Computed values

BeNa$_{2}$S$_{2}$ (C2/c), N replacing S, 1 in 12 | HSEsol | calculated largest spacing between adjacent energy levels near the Fermi level: 2.186 eV | calculated energy separation between the highest filled and lowest empty states: 2.186 eV | total magnetic moment per cell: 1 μ_B | maximum local spin moment: 0.532 μ_B
L12 MnPt$_{3}$ (Pm$\bar{3}$m) | r²SCAN+rVV10 (remark: doubtful) | near-E$_{F}$ spin polarization: 13.22 %
(10$\bar{1}$0)-oriented AgBa$_{2}$ surface (P$\bar{3}$m1), 8.2 Å film | DFT (PBEsol) | average DOS within approximately ±0.2 eV of the Fermi level: 1.222 states/eV per atom
InGe6Te8 (R-3), sheet, 1 layer | r²SCAN+rVV10 | cleaving energy: 0.3 J/m2
(100)-oriented Ag$_{2}$I$_{4}$Te surface (I4/m), 8.0 Å film | DFT (PBEsol) | calculated E$_{g}$ (direct): 1.247 eV
CoMg$_{15}$ (P$\bar{6}$m2), Li replacing Mg (site 5 of 5), 1 in 45 | DFT (PBEsol) | average DOS within approximately ±0.4 eV of the Fermi level: 0.525 states/eV per atom | near-E$_{F}$ spin polarization: -25.23 % | maximum local spin moment: 1.063 μ_B
(11$\bar{2}$0)-oriented MgPbS$_{2}$ surface (R$\bar{3}$m), 5.8 Å film | HSE06 hybrid DFT | mean nearest-neighbour distance: 2.588 angstrom | vertical distance between the film's topmost and bottommost nuclei: 4.114 angstrom | shortest interatomic distance d$_{min}$: 2.436 angstrom
La$_{2}$OY$_{2}$ (P4/mmm), Gd replacing Y (14-fold site), 1 in 12 | HISS | total magnetic moment per cell: 7.287 μ_B | maximum local spin moment: 7.142 μ_B
ordered NbS$_{0.5}$Se$_{1.5}$ (P$\bar{6}$m2), neutral S-site vacancy, 36-atom cell | r2SCAN meta-GGA | average DOS within approximately ±0.4 eV of the Fermi level: 0.629 states/eV per atom
PtCuTe4 (P2/m) | DFT (PBEsol) | average DOS within approximately ±0.4 eV of the Fermi level: 0.525 states/eV per atom
Al$_{4}$C$_{5}$Zr$_{2}$ (R$\bar{3}$m), Cl replacing C (next to 3 Al and 3 Zr), 1 in 20 | HSE06 hybrid DFT | average DOS within approximately ±0.4 eV of the Fermi level: 0.083 states/eV per atom
O$_{3}$W (Pbcm), vanadium replacing W, 1 in 8 | DFT (PBEsol) (remark: doubtful: the moment doesn't fit the electron count, so bands are partly filled on this k-mesh) | total magnetic moment per cell: 0.664 μ_B | maximum local spin moment: 0.057 μ_B
Zr2TiSi2 (P4/mbm), (100) surface, 6.8 Å film | HISS (remark: doubtful: it includes the strain energy of another functional's geometry) | surface formation energy: 2.6 J/m2
CeCoSb2 (P4/nmm), (101) surface, 11.8 Å film | DFT (PBEsol) | mean nearest-neighbour distance: 2.631 angstrom | vertical distance between the film's topmost and bottommost nuclei: 11.22 angstrom | shortest interatomic distance d$_{min}$: 2.163 angstrom
(100)-oriented Bi$_{4}$SeY$_{5}$ surface (I4/m), 9.7 Å film | DFT (PBEsol) | work function Φ: 3.7 eV
CsH$_{2}$I (Pmmn) | mTASK | median energy of optical excitations: 12.15 eV